First-principles data

## Ti4Fe2In5 (P2/m)
r2SCAN results
computed band gap Eg: 0.00 eV